Simulation summary

3R-WS2 (space group R3m) by GFN1-xTB (tight binding) (remark: doubtful: it relaxed to a cell whose proportions differ from the given one's by over 8%) → calculated energy gap 1.83 eV; vs experiment: optical gap 2.07 eV (3R)
HfTi2GeO8 (space group Cmmm) by WC → calculated energy gap 1.80 eV
ZrSnPt2Se8 (space group P1, no. 1), under biaxial strain of +2% in the (001) plane by GW (G0W0 from r2SCAN) → calculated energy gap 1.23 eV
CoReS4 (space group Cmmm, no. 65) by LDA+U → calculated energy gap 0.00 eV
Sr2Nb2O7 (space group Cmc21), -3% uniaxial strain along [100] by hybrid DFT (HSE06) → calculated energy gap 4.42 eV; vs experiment: unstrained Sr2Nb2O7 ((110) layered perovskite, Cmc21): band gap 4.1 eV
epsilon-Fe2N-type W2C, under biaxial strain of -2% in the (11-20) plane by DFT-PBEsol → calculated energy gap 0.00 eV; vs experiment: unstrained W2C (orthorhombic, Pbcn): band gap 0 eV (metallic, no gap)
RbTaP2O8 (space group C2/m) by r2SCAN0 → calculated energy gap 6.13 eV
Y2AuPd3 (space group P4mm) by DFT-PBEsol → calculated energy gap 0.00 eV
CdSnBr6 (space group R-3, no. 148) by hybrid DFT (HSE06) → calculated energy gap 1.98 eV
Cr4Al3 (space group I4/mmm, no. 139), under biaxial strain of -1.6% in the (001) plane by DFT-PBEsol → calculated energy gap 0.00 eV
ordered Ba0.75Sr0.25Mg (space group P4/mmm, no. 123), +3% [001] uniaxial strain by WC → calculated energy gap 0.00 eV
LuScMn4C4 (space group F222, no. 22) by DFT (LDA) → calculated energy gap 0.00 eV